When Hg2Pb5S4Se3 (R3m) is calculated with DFT (PBEsol), the enthalpy of formation is -0.40 eV/atom. When Ca3Cd2Cu2As4 (P-3m1) is calculated with hybrid DFT (HSE06), the enthalpy of formation is -0.83 eV/atom. We ran r²SCAN+SOC on K2Te5 (C2/m) (remark: doubtful: it includes the strain energy of another functional's geometry) and found that its enthalpy of formation is -0.63 eV/atom. We ran MACE-MPA-0 (machine-learned potential) on Fe6Al3V2Si (Cmmm) and found that its enthalpy of formation is -0.41 eV/atom.